{"formula": "Y2ScIrS6", "sg": "P21/c", "case": "(11-2) surface", "xc": "r2SCAN meta-GGA", "surface energy σ [J/m2]": 0.8}
{"formula": "Sr2Bi2ZnTi3O12", "sg": "Cm, #8", "case": "(010) slab", "xc": "r2SCAN meta-GGA", "surface energy σ [J/m2]": 1.2}
{"formula": "Fe5CoB2", "sg": "I-4m2, #119", "case": "(001) slab", "xc": "r2SCAN meta-GGA", "surface energy σ [J/m2]": 2.7}
{"formula": "CaMnSb3", "sg": "Pbcm, #57", "case": "(111) slab", "xc": "r2SCAN meta-GGA", "surface energy σ [J/m2]": 0.5}
{"formula": "HgGa2GeP4", "sg": "Pmn21", "case": "(100) surface", "xc": "r2SCAN meta-GGA", "surface energy σ [J/m2]": 0.7}
{"formula": "Zr5Pb2Te", "sg": "Cmcm, #63", "case": "(010) slab", "xc": "r2SCAN+rVV10", "surface energy σ [J/m2]": 1.4}
{"formula": "stannous selenide", "sg": "R3m, #160", "case": "(11-26) slab", "xc": "r2SCAN+rVV10", "surface energy σ [J/m2]": 0.4}
{"formula": "BaSn2S2", "sg": "P-3m1", "case": "(11-22) surface", "xc": "r2SCAN+rVV10", "surface energy σ [J/m2]": 0.6}
{"formula": "ScSbO4", "sg": "Pnc2, #30", "case": "(010) slab", "xc": "r2SCAN meta-GGA", "surface energy σ [J/m2]": 1.8}
{"formula": "CaMg(O2)2", "sg": "P21/c", "case": "(010) surface", "xc": "r2SCAN+rVV10", "surface energy σ [J/m2]": 0.9}
{"formula": "ScPtZn", "sg": "Cmcm, #63", "case": "(001) slab", "xc": "r2SCAN meta-GGA", "surface energy σ [J/m2]": 1.5}
{"formula": "ScZrTc4", "sg": "P63mc, #186", "case": "(10-13) slab", "xc": "r2SCAN meta-GGA", "surface energy σ [J/m2]": 2.5}